an O vacancy near the interface of Al2O3 on GaN(0001), 4.7 Å into the amorphous Al2O3 from interface 2, the N face, (000-1), of GaN against Al2O3, at a site bonded to 3 Al, Fermi level at the VBM of GaN, against O2 molecules / DFT-HSE06 (remark: one site in one model; includes a wider rearrangement of the stack; a lower structure may be missing; not checked against measurements) / defect formation energy in charge state +2: 0.49 eV
amorphous oxide with a metal composition of In:Ga:Zn = 3:1:1, In atom (neighbours O at 2.10, 2.14, 2.20 and 2.28 Å; H at 1.81 Å; nearest metal Zn at 2.92 Å; 1.81 Å from the defect) at interstitial H (charge -1; as H on metal; nearest metals In at 1.8 Å, Ga at 1.9 Å, In at 2.8 Å, In at 3.0 Å and In at 3.2 Å) / LAK on r2SCAN geometries (remark: such values missed their lab check, which had only other elements; a learned potential made the glass; usually not the lowest form at this charge) / ¹¹⁵In nuclear quadrupole coupling constant (C_Q): -315 MHz / EFG asymmetry parameter η: 0.30
aqueous-phase H₂O₂ oxidation of the Ge-H bond in the GeH(GeH₃)F-H cluster model of Ge, 3 further explicit waters, etchant at 1 mol/L, an alternative to the lowest path found, one-step oxidation / LC-ωPBE-D3(BJ)/SMD//B3LYP-D4 (remark: this method missed its lab check; ωB97M-V's barriers for Ge and SiGe are far above those from measured etch rates) / Gibbs free energy of activation ΔG‡ at 25 °C for the greatest climb from the reactants or any previously reached minimum: 197.6 kJ mol⁻¹
amorphous In-Ga-Zn oxide (In:Ga:Zn = 1:3:2), Ga atom (bonded to 4 O at 1.81 to 1.90 Å) (the higher in coupling of 2 such), defect-free, quenched sample 7 / LAK on r2SCAN geometries (remark: such values missed their lab check; a learned potential made the glass) / ⁷¹Ga quadrupolar coupling constant C_Q: 19.7 MHz
TiSi₂ (titanium disilicide) [Fddd, no. 70], indium diffusion by exchange with a vacancy, on Si's site, paired with a vacancy of Si, axes a < b < c / optB86b-vdW on r2SCAN geometries (remark: not checked against measurements; activation energies built on it missed their lab check) / activation energy for migration within the (001) plane: 0.85 eV / upper limit on the migration energy for diffusion in all three dimensions: 1.05 eV / energy of the highest solute–vacancy exchange transition state above the lowest-energy solute–vacancy pair: 0.79 eV
(0001)-oriented α-Al₂O₃ with its surface hydroxylated to 15.3 bridging OH per nm², Mg atom (in C5H5Mg; bonded to 5 C, and to 3 O of the surface) of the adsorbed product of the step O-H* + MgCp2 → O-Mg(C5H5)* + CpH, coverage 0.73 per nm² / r2SCAN ΔSCF on r2SCAN+rVV10 geometries (remark: its lab check passed, but had no case like this; its calibration, in a metal, may not carry over; the product may have lower forms) / Mg 2p3/2 BE (vs. E_vac of the adsorbate-free surface, one-point calibration to experiment): 53.82 eV
clean anatase-TiO₂(101) slab, surface Ti atom (bonded to 5 O, and to N of the adsorbate; 0.4 Å below the adsorbate-free surface's top heavy atom) beside the adsorbed product of the step SiMe3(NMe2) → SiMe3* + NMe2*, coverage 0.86 per nm² / PBEsol ΔSCF on r2SCAN+rVV10 geometries (remark: its lab check passed, but had no case like this; the product may have lower forms; less sure for a transition metal in a compound) / Ti 2p3/2 core-level shift with respect to the substrate line: -0.40 eV
Os [P63/mmc], free-standing 1.65 nm diameter [10-10] nanowire, 72 atoms per repeat / DFT-r2SCAN / proportion of bulk bonds up to 3.21 Å long missing from the unrelaxed as-cut structure: 16 % / ratio of undercoordinated to total atoms N_uc/N_tot for the ideal bulk truncation: 50 %